cubic Ge [Fd-3m, No. 227], Pt_Ge at the 90° Shockley partial, Burgers vector 1/6⟨112⟩, line along ⟨110⟩, glide plane (111), core structure: glide set, with the double-period reconstruction, one defect per 16.1 Å of line
functional: r2SCAN meta-GGA
remark: this method missed its lab check in Si
binding energy to the dislocation (positive = attractive) for a mid-gap Fermi level, charge state -2 at the core and 0 in the bulk: 0.86 eV
segregation energy to the dislocation for charge state 0, sign chosen so that positive means attraction: 0.85 eV
segregation energy to the dislocation for charge state -1, sign chosen so that positive means attraction: 1.04 eV

β-Si3N4 (0001) facet functionalized with NH2 at 6.0/nm² and NH at 6.0/nm², C atom (in a molecule with no bond to the surface; bonded to N and 3 C; one of 2 alike) of intact adsorbed SiH2(NHtBu)2, coverage = 0.67/nm2
functional: r²SCAN+rVV10
C–N bond length: 1.47 angstrom
lower end of the C–C bond-length range: 1.52 angstrom
max. C-C bond distance: 1.53 angstrom
vertical distance above the highest heavy atom of the adsorbate-free surface: 3.5 angstrom